Q: What does r2SCAN ΔSCF on r2SCAN+rVV10 geometries give for a surface Hf atom (bonded to 6 O, and to F of the adsorbate; 1.1 Å below the adsorbate-free surface's top heavy atom; one of 3 alike) beside reacted TaF5 (split into F4Ta (on Hf and O) and F (on Hf)) on clean m-HfO₂(1̄11) (coverage 0.76 per nm²) (remark: its lab check passed, but had no case like this; its calibration, in a metal, may not carry over; other products may be lower; less sure for a transition metal in a compound)?
A: The Hf 4f7/2 binding energy (referenced to the vacuum level of the adsorbate-free surface, calibrated to one measured line) is 21.64 eV.